Calculated properties

CMo₂ (space group P3̄m1, no. 164), +0.75% biaxial strain in the (10-10) plane | r2SCAN+rVV10 | DOS within ~0.2 eV of E_F 0.473 states/eV per atom | average electron speed at the Fermi level 6.448 10⁵ m/s | strain energy 2.456 meV per atom | mean biaxial stress (tension positive) 4.244 GPa
Sc₃PtGa₂Al₃ (space group P6̄2m, no. 189) | AM05 | DOS within ~0.2 eV of E_F 0.267 states/eV per atom